Simulation summary

CH$_{3}$CH(CH$_{3}$)OH* → CH$_{3}$CH(CH$_{3}$)O* + H* on Ru(0001) precovered with 2.0 CH$_{2}$CHCHCH$_{2}$/nm² (1.02 nm² cell) was studied in harmonic transition-state theory on r2SCAN+rVV10//rev-vdW-DF2 (remark: the same calculation in rev-vdW-DF2 missed its lab check on clean surfaces' barriers; any barrier to entering the layer is left out; may be too fast, as any rise to the separated fragments isn't counted), where its log10 of the reaction probability per collision from the gas (300 °C, if the layer doesn't block it) equals -0.4.
the loss of one H atom from adsorbed SiH$_{4}$ to the Mo(321) surface, leaving SiH$_{3}$* and H*, at a silicon precoverage of 5.4 atoms per nm² (1.11 nm² cell) was studied in harmonic transition-state theory on optB88-vdW//rev-vdW-DF2 (remark: the same calculation in rev-vdW-DF2 missed its lab check on clean surfaces' barriers), where its log10 of the reaction probability per collision from the gas (300 °C) equals 0.0.